Compound	Space group	System	Theory	Result
CoPt3	Pm-3m	+3% biaxial strain in the (001) plane, other dimensions held	HSE06	calculated band gap E$_g$ 0.0 eV
trigonal Ga$_6$PAs$_3$Sb$_2$	P3m1	-	r²SCAN	softest optical mode frequency at q = 0 (negative if unstable) 34.97 1/cm; isotropic average of the lattice thermal conductivity tensor at 300 K 20.83 W/(m K); lattice thermal conductivity κ$_⊥$ (normal to c) at 300 K 24.30 W/(m K); κ$_l$,avg (300 K, no isotope scattering) 21.29 W/(m K)